[a collision-limit estimate on PBE0-D3(BJ)] gas-phase reaction InMe2(hmds) → InMe2 + hmds, hmds: bis(trimethylsilyl)amido (remark: not checked against measurements): upper bound on log10(k∞/s⁻¹) at 200 °C = -16.0, upper bound on log10(k∞/s⁻¹) at 300 °C = -9.6, upper bound on log10(k∞/s⁻¹) at 400 °C = -5.1
[r2SCAN on r2SCAN+rVV10 geometries] uncovered (111) face of copper, N atom (in FN; bonded to F, and to 3 Cu of the surface) of reacted NF3 (split into FN (on Cu) and 2 × F (on Cu)), at a coverage of 1.14/nm² (remark: other products may be lower): ground-state partial charge on N from Bader analysis = -0.45 e, Bader charge of N with the core hole (hole charge included) = -0.55 e, ΔN_Bader of the adsorbate (core-hole state minus ground state, overestimates charge transfer) = 0.97
[r2SCAN+rVV10] clean m-HfO2(-111), surface Hf atom (bonded to 6 O, and to N of the adsorbate; 0.8 Å below the adsorbate-free surface's top heavy atom; one of 2 alike) beside intact adsorbed Hf(NEtMe)4, at a coverage of 0.76/nm²: distance from Hf to its nearest bonded O neighbour = 2.06 Å, longest Hf–O bond length = 2.33 Å, r(Hf_surf–N_ads) = 2.30 Å
[binary-encounter-Bethe (BEB) theory on Hartree-Fock orbitals with an ωB97M-V threshold] gaseous MoO2I, name: iododioxomolybdenum (remark: not checked against measurements; Hartree-Fock's electronic state may differ from DFT's): maximum total EI cross section = 10.9 Å², electron energy at which the ionization cross section peaks = 74 eV